Calculated properties

With optB88-vdW, we obtain for Ba2MgPd (R3m) a D(E) averaged from about 0.2 eV below to about 0.2 eV above EF of 0.725 states/eV per atom, a Fermi velocity averaged over the Fermi surface of 3.193 10⁵ m/s, a ħω_p (directional average) of 2.367 eV, a free-carrier plasma energy in the ab plane of 2.285 eV, a c-axis Drude plasma frequency of 2.523 eV and a direction-averaged ρλ of 43.88 10⁻¹⁶ Ω m².
Calculations on tetragonal Hf4RhZn (P4/mmm, #123) with DFT (PBEsol) yield a D(E) averaged from about 0.4 eV below to about 0.4 eV above EF of 0.653 states/eV per atom.
Calculations on monoclinic In3GaTe10 (Cm, #8) with rVV10 (remark: doubtful) yield a reciprocal of the direction-averaged inverse hole effective mass of 0.411 m_e.
Calculations on tetragonal Cu3Sc3SiSe8 (P-4, #81) (-3.6% biaxial strain in the (001) plane) with DFT (PBEsol) (remark: without LO-TO splitting) yield a top zone-centre optical mode of 397 cm⁻¹.
With DFT-LDA, we obtain for monoclinic CsSbO2 (C2/c, #15) (remark: doubtful: it includes the strain energy of another functional's geometry) an E_f of -1.7 eV atom⁻¹.
Calculations on Cd2GaPN4 (Pmn21) (on the lattice of Cd2InPN4) with r²SCAN+rVV10 yield a calculated energy gap of 0.7 eV.
Calculations on rhombohedral TlScF6 (R-3, #148) with DFT (PBEsol) (remark: doubtful: two programs disagree under PBEsol) yield a mean atomic volume of 16 Å3/atom.
Calculations on Y2C electride (-0.8% biaxial strain in the (0001) plane) with HSE06 hybrid DFT yield a D(E) averaged from about 0.2 eV below to about 0.2 eV above EF of 0.584 states/eV per atom, a Fermi velocity averaged over the Fermi surface of 2.410 10⁵ m/s, a strain energy per atom of 1.946 meV per atom and a mean in-plane normal stress in the tension-positive convention of -1.625 GPa.
Calculations on hexagonal MoPd3 (P63/mmc, #194) with r2SCAN meta-GGA yield a wavenumber of the lowest-lying optical phonon at the Brillouin zone centre (negative if imaginary) of 91.90 cm⁻¹.
With r2SCAN meta-GGA, we obtain for triclinic KNaCdSiS2Se2 (P1, #1) a wavenumber of the lowest-lying optical phonon at the Brillouin zone centre (negative if imaginary) of 55.28 cm⁻¹, an orientationally averaged electronic relative permittivity εr,∞ of 4.670 and an isotropically averaged refractive index n(λ → ∞) of 2.161.
With r²SCAN+D3(BJ), we obtain for monoclinic SiTeS4 (P2/m, #10) a calculated minimum direct band gap of 0.626 eV.
With r2SCAN meta-GGA, we obtain for trigonal ScGaAlN3 (P3m1, #156) (-1.5% biaxial strain in the (0001) plane) a calculated minimum direct band gap of 2.277 eV.